optB86b-vdW on r²SCAN geometries run on ZrN [Fm-3m], nickel impurity atoms dissolved, chemical potentials bounded by the elemental phases or spontaneous vacancy formation, competing compounds not considered (remark: the same calculation in r2SCAN missed its lab check) finished: equilibrium activation energy for diffusion by the Zr vacancy mechanism, relative to its most stable site (Zr-rich limit) = 7.70 eV, activation energy for N-vacancy-mediated diffusion at equilibrium under Zr-rich conditions, referenced to the most stable site = 3.02 eV, activation energy for Zr-vacancy-mediated diffusion at equilibrium under N-rich conditions, referenced to the most stable site = 2.63 eV, equilibrium activation energy for diffusion by the N vacancy mechanism, relative to its most stable site (N-rich limit) = 9.23 eV
r2SCAN run on fcc Ir(100) with 7.6 O atoms per nm², deposited at random and annealed, mean of 2 samples, 118 Å² surface cell finished: d_Ir-O (mean, added atom–substrate bonds) = 1.92 angstrom